With r2SCAN, we obtain for ordered Ge0.25Si0.75 (space group R3m) (-2% biaxial strain in the (0001) plane) a volume of 20.1 Å³/atom.

Calculations on WPF (space group P-6m2) (at 1 GPa) with PBE+D3(BJ) yield a density of states within about 0.2 eV of the Fermi level of 0.880 states/eV per atom.

With PBE+D3(BJ), we obtain for BiInSTe2 (space group R3m) a formation energy of -0.31 eV/atom.

Calculations on Li2Se (space group Fm-3m) with LDA yield a Poisson's ratio (Hill average) of 0.198, a longitudinal speed of sound in a polycrystal of 5.034 km/s, a transverse speed of sound in a polycrystal of 3.090 km/s and an elastic Debye temperature of 396.8 K.